Simulation summary

Rb2TiBr4Cl2 (No. 139) by LDA -> ε_∞ (isotropic average) 3.974, long-wavelength refractive index n_∞ averaged over polarisation directions 1.993
Cu3PS4 (Pmn21), -1.6% biaxial strain in the (001) plane by PBEsol (remark: doubtful) -> ε_∞ (isotropic average) 10.22, long-wavelength refractive index n_∞ averaged over polarisation directions 3.196
calcia, at 4 GPa by PBEsol -> ε_∞ (isotropic average) 3.870, long-wavelength refractive index n_∞ averaged over polarisation directions 1.967, n_e − n_o 0.000; vs measured: CaO (lime, Fm-3m) at ambient pressure: refractive index 1.84 (average index); CaO (rocksalt, Fm-3m) at ambient pressure: electronic permittivity 3.33
Ba2SrO3 (No. 164) by EV93 -> ε_∞ (isotropic average) 3.920, long-wavelength refractive index n_∞ averaged over polarisation directions 1.980, n_e − n_o 0.001